r2SCAN+rVV10 run on triclinic platinum copper phosphide PtCu2P2 [No. 2] finished: atomic volume = 14.1 A^3/atom
the RPA on the spins' coupling (on r2SCAN+U's orbitals) run on orthorhombic copper chromium fluoride CuCrF8 [No. 63] finished: RPA ferromagnetic stabilization energy = -25 meV per magnetic atom
DFT-r2SCAN run on CaSn6 [R-3m] finished: E_form = -0.19 eV atom⁻¹
DFT-HSE06 run on rhombohedral intermetallic La2Th2Pu [No. 166] finished: B (HSE06) = 34 GPa, HSE06 shear modulus G = 28 GPa, Young's modulus E from the HSE06 hybrid functional = 66 GPa